## GaCd2LiTe4 (I-42m)
r²SCAN results
hole effective mass m_h* harmonically averaged over directions: 0.315 mₑ

## In2S (R-3m), point defect v_S[0], 24-atom supercell
HSE06 results
density of states within about 0.4 eV of the Fermi energy: 0.318 states/eV per atom

## Rb2TeBrCl3I2 (Cm)
LAK results
hole effective mass m_h* harmonically averaged over directions: 1.162 mₑ

## Ga2Y3Ge2 (C2/m)
PET-OMat-S (machine-learned potential) results
formation energy from the elements: -0.76 eV per atom

## AuPtMg2Ba (Fmm2)
HSE06 results
density of states within about 0.4 eV of the Fermi energy: 0.361 states/eV per atom

## TaMo4 (I4/mmm), W substituting for Mo (8-fold site), 1 in 20
GGA-PBEsol results
substitution energy: -0.03 eV

## Sr3AsBi (100) surface (Pmmn), thickness t = 7.2 Å
r²SCAN results
electron affinity χ: 3.51 eV

## fergusonite NbGdO4, point defect Sn_Nb, 1/4 substitution
BEEF-vdW results
total spin magnetic moment of the cell: 27 μ_B
highest spin moment of any atom: 6.754 μ_B

## LaNa2KCl6 (R3), point defect v_Cl[0] (site 2 of 2), supercell size: 30 atoms, reference: pure elements
HSE06 results
remark: doubtful: it includes the strain energy of another functional's geometry
formation energy E_f: 4.50 eV

## CoAsS (010) surface (Pmn21), thickness t = 4.5 Å
GGA-PBEsol results
density of states within about 0.2 eV of the Fermi energy: 0.552 states/eV per atom

## InCu5 (100) surface (Cmmm), thickness t = 5.7 Å
vdW-DF-C09 results
remark: doubtful: it includes the strain energy of another functional's geometry
surface energy γ: 1.82 J/m^2

## Ba3Au2In7 (R-3m)
SevenNet-0 (machine-learned potential) results
bulk modulus B: 35 GPa